First-principles data

Within rev-vdW-DF2, Fe on W's site in free-standing monolayer 2H-WS2 is found to have a most stable charge with Fermi level in mid gap of 0.00 e. Within r2SCAN+rVV10, O_Se in freestanding 1L WSe2 (2H phase, biaxial strain ε = +2%) is found to have a most stable charge with Fermi level in mid gap of 0.00 e. Within r2SCAN+rVV10, CO_S defect in free-standing single-layer 2H-MoS2 is found to have a most stable charge with Fermi level in mid gap of 0.00 e.